Simulation summary

Within r2SCAN, monoclinic AlHf₂Ge (space group P2₁/m, No. 11) is found to have a Bader partial charge averaged over Hf sites of 1.21 e, a Bader partial charge averaged over Al sites of -0.22 e and a Bader partial charge averaged over Ge sites of -2.21 e. Within r2SCAN, monoclinic Al₃Zn₃Sc₂ (space group Pm, No. 6) is found to have a DOS at the Fermi level of 0.43 per eV per atom. monoclinic Ga₂Zn₃Y (space group C2/m, No. 12) was studied in r2SCAN, where its ratio of absorption cross-section to particle volume for a small sphere suspended in water at wavelengths of 400 to 700 nm equals 10 μm²/μm³ and its ratio of absorption cross-section to particle volume for a small sphere suspended in water at wavelengths of 700 to 1350 nm equals 4.0 μm²/μm³. monoclinic NiPbNa₂F₆ (space group C2/m, No. 12) was studied in r2SCAN+U, where its net spin moment equals 0.00 μ_B/atom.